Calculated properties

| compound | case | method | remark | result |
|---|---|---|---|---|
| reaction Al(CH2CHCH2)(N(CH3)2)2* → Al(N(CH3)2)2* + CH2CHCH2* on Al/Rh-terminated RhAl(110) | - | harmonic transition-state theory on optB88-vdW//rev-vdW-DF2 | the same calculation in rev-vdW-DF2 missed its lab check on barriers | log10 of the forward rate constant in s⁻¹ (200 °C) 5.2; log10 of the forward rate constant in s⁻¹ (300 °C) 6.7; log10 of the forward rate constant in s⁻¹ (400 °C) 7.7; log10 of the backward rate constant in s⁻¹ (300 °C, per site at unit coverages) 3.6; log10 of the reaction probability per collision from the gas (300 °C) 0.0 |
| surface reaction NO(ads) → N(ads) + O(ads) on Ni/Si-terminated NiSi(111) | - | harmonic transition-state theory on rev-vdW-DF2 | this method missed its lab check on barriers | log10 of the forward rate constant in s⁻¹ (200 °C) 11.7; log10 of the forward rate constant in s⁻¹ (300 °C) 11.9; log10 of the forward rate constant in s⁻¹ (400 °C) 12.1; log10 of the backward rate constant in s⁻¹ (300 °C, per site at unit coverages) -10.4 |
| reaction MoCp2Cl2* + AlH2* → MoCp2Cl* + AlH2Cl* on Mo(110) | - | harmonic transition-state theory on RPBE//rev-vdW-DF2 | the path may rise further; the barrier may be far too high, as the path may not begin at the reactant's lowest pose; only an estimate, as no saddle converged | log10 of the forward rate constant in s⁻¹ (200 °C, per site at unit coverages) 5.1; log10 of the forward rate constant in s⁻¹ (300 °C, per site at unit coverages) 6.4; log10 of the forward rate constant in s⁻¹ (400 °C, per site at unit coverages) 7.3; log10 of the backward rate constant in s⁻¹ (300 °C, per site at unit coverages) -16.2 |
| CH3NH* dissociation to CH3N* + H* on the TiN(100) surface exposing both N and Ti | - | harmonic transition-state theory on r2SCAN+rVV10//rev-vdW-DF2 | the same calculation in rev-vdW-DF2 missed its lab check on barriers | log10 of the forward rate constant in s⁻¹ (200 °C) -2.3; log10 of the forward rate constant in s⁻¹ (300 °C) 0.4; log10 of the forward rate constant in s⁻¹ (400 °C) 2.3; log10 of the backward rate constant in s⁻¹ (300 °C, per site at unit coverages) 6.7 |
| the reaction BH2N(C(CH3)(NCH(CH3)2))(CH(CH3)2)* → BHN(C(CH3)(NCH(CH3)2))(CH(CH3)2)* + H* on Co(0001) | - | harmonic transition-state theory on rev-vdW-DF2 | this method missed its lab check on barriers | log10 of the forward rate constant in s⁻¹ (200 °C) 9.1; log10 of the forward rate constant in s⁻¹ (300 °C) 9.7; log10 of the forward rate constant in s⁻¹ (400 °C) 10.1; log10 of the backward rate constant in s⁻¹ (300 °C, per site at unit coverages) 8.3; log10 of the reaction probability per collision from the gas (300 °C) 0.0 |
| surface reaction Ru(CH3C(CH2)C(CH2)CH2)(CO)3(ads) → Ru(CO)3(ads) + CH3C(CH2)C(CH2)CH2(ads) on Al-terminated RuAl(100) | - | harmonic transition-state theory on RPBE//rev-vdW-DF2 | - | log10 of the forward rate constant in s⁻¹ (200 °C) 12.9; log10 of the forward rate constant in s⁻¹ (300 °C) 12.9; log10 of the forward rate constant in s⁻¹ (400 °C) 12.9; log10 of the backward rate constant in s⁻¹ (300 °C, per site at unit coverages) -2.6 |
| elementary step CNC(CH3)NC* + * → CH3CNC* + CN* on Ru(10-15) | - | harmonic transition-state theory on optB88-vdW//rev-vdW-DF2 | the same calculation in rev-vdW-DF2 missed its lab check on barriers | log10 of the forward rate constant in s⁻¹ (200 °C) 7.4; log10 of the forward rate constant in s⁻¹ (300 °C) 8.4; log10 of the forward rate constant in s⁻¹ (400 °C) 9.2; log10 of the backward rate constant in s⁻¹ (300 °C, per site at unit coverages) 1.7 |
| elementary step *SiFI → *SiI + *F on the Si/Ti-terminated (131) facet of TiSi2 (C54 structure, a < b < c) | - | harmonic transition-state theory on rev-vdW-DF2 | this method missed its lab check on barriers | log10 of the forward rate constant in s⁻¹ (200 °C) 11.6; log10 of the forward rate constant in s⁻¹ (300 °C) 11.8; log10 of the forward rate constant in s⁻¹ (400 °C) 12.0 |
| elementary step *SiCl3OC(CH3)(CHC(CH3)(O)) → *acac + *SiCl3 over CoSi2(111) (Si-terminated) | acac: acetylacetonate | harmonic transition-state theory on RPBE//rev-vdW-DF2 | a lower, chelated state may have been missed; DFT didn't follow the whole path; the reactant is unbound in this method, so this means little | log10 of the forward rate constant in s⁻¹ (200 °C) -4.3; log10 of the forward rate constant in s⁻¹ (300 °C) -1.3; log10 of the forward rate constant in s⁻¹ (400 °C) 0.8 |
| reaction Ir(MeCp)(chd)* → Ir(chd)* + (MeCp)* on Ir(211) | chd: 1,3-cyclohexadiene | harmonic transition-state theory on RPBE//rev-vdW-DF2 | - | log10 of the forward rate constant in s⁻¹ (200 °C) 5.1; log10 of the forward rate constant in s⁻¹ (300 °C) 6.5; log10 of the forward rate constant in s⁻¹ (400 °C) 7.4; log10 of the backward rate constant in s⁻¹ (300 °C, per site at unit coverages) -7.3; log10 of the reaction probability per collision from the gas (300 °C) 0.0 |
| the reaction CH3C(N)NC(CH2)CHO* → CH3C(N)NC(CH2)CO* + H* on Cu(111) | - | harmonic transition-state theory on r2SCAN+rVV10//rev-vdW-DF2 | the same calculation in rev-vdW-DF2 missed its lab check on barriers | log10 of the forward rate constant in s⁻¹ (200 °C) 3.8; log10 of the forward rate constant in s⁻¹ (300 °C) 5.5; log10 of the forward rate constant in s⁻¹ (400 °C) 6.7; log10 of the backward rate constant in s⁻¹ (300 °C, per site at unit coverages) 8.2 |
| TiSi(210) surface reaction SiClI3* → SiI3* + Cl* (Si-terminated slab, cell edges b < c < a) | - | harmonic transition-state theory on r2SCAN+rVV10//rev-vdW-DF2 | the same calculation in rev-vdW-DF2 missed its lab check on barriers; an adsorbate has partly split; an earlier saddle may be higher; it probably has a faster way to split; no saddle was found on the path | log10 of the forward rate constant in s⁻¹ (200 °C) 11.3; log10 of the forward rate constant in s⁻¹ (300 °C) 11.7; log10 of the forward rate constant in s⁻¹ (400 °C) 12.0; log10 of the backward rate constant in s⁻¹ (300 °C, per site at unit coverages) 6.4 |
| the reaction AlClI2* → AlClI* + I* on Al-terminated Al3Ta(110) | - | harmonic transition-state theory on r2SCAN+rVV10//rev-vdW-DF2 | the same calculation in rev-vdW-DF2 missed its lab check on barriers | log10 of the forward rate constant in s⁻¹ (200 °C) 7.9; log10 of the forward rate constant in s⁻¹ (300 °C) 8.8; log10 of the forward rate constant in s⁻¹ (400 °C) 9.3; log10 of the backward rate constant in s⁻¹ (300 °C, per site at unit coverages) 11.4; log10 of the reaction probability per collision from the gas (300 °C) 0.0 |
| the reaction Rh(EtCp)(cod)* + O* → Rh(cod)* + cyclo[C(CH2CH3)(O)CHCHCHCH]* on Rh(111) | cod: 1,5-cyclooctadiene | harmonic transition-state theory on r2SCAN+rVV10//rev-vdW-DF2 | the same calculation in rev-vdW-DF2 missed its lab check on barriers; the path may rise further; only an estimate, as no saddle converged; the slab's lower magnetic state isn't used | log10 of the forward rate constant in s⁻¹ (200 °C, per site at unit coverages) 5.3; log10 of the forward rate constant in s⁻¹ (300 °C, per site at unit coverages) 6.6; log10 of the forward rate constant in s⁻¹ (400 °C, per site at unit coverages) 7.4; log10 of the backward rate constant in s⁻¹ (300 °C, per site at unit coverages) -2.9 |
| reaction cyclo[CCHCHCHCHCH]* → CHCHCHCHCHC* on Al-terminated γ-TiAl(110) | - | harmonic transition-state theory on RPBE//rev-vdW-DF2 | - | log10 of the forward rate constant in s⁻¹ (200 °C) -1.6; log10 of the forward rate constant in s⁻¹ (300 °C) 0.7; log10 of the forward rate constant in s⁻¹ (400 °C) 2.3; log10 of the backward rate constant in s⁻¹ (300 °C) 4.0 |
| AlFI* dissociation to AlF* + I* on the CoAl(110) surface exposing both Al and Co | - | harmonic transition-state theory on rev-vdW-DF2 | this method missed its lab check on barriers; a bond is so stretched that an adsorbate may be little more than its pieces | log10 of the forward rate constant in s⁻¹ (200 °C) 10.7; log10 of the forward rate constant in s⁻¹ (300 °C) 11.0; log10 of the forward rate constant in s⁻¹ (400 °C) 11.3 |